We ran PBEsol on HSE06 geometries on the point defect Zn_Ge in tetragonal GeO₂ (charge -1, spin 1/2, about D2h symmetry, nucleus: Zn with 6 O at 1.95 to 2.02 Å, part of the defect and with the most spin) (remark: not a gapped ground state in this method) and found that its ⁶⁷Zn electric quadrupole coupling e²qQ/h is -27.4 MHz and its integrated spin magnetization in the atom's Voronoi volume is 0.156 electrons.
We ran DD-PBE0 on HSE06 geometries on the Mg_Zn–Li_Zn center in wurtzite ZnO (P6₃mc) (charge 0, spin 1/2, about Cs symmetry, nucleus: Zn with 4 O at 1.93 to 2.02 Å, 2.02 Å from the atom with the most spin) and found that its ⁶⁷Zn electric quadrupole coupling e²qQ/h is 17.0 MHz and its integrated spin magnetization in the atom's Voronoi volume is 0.010 electrons.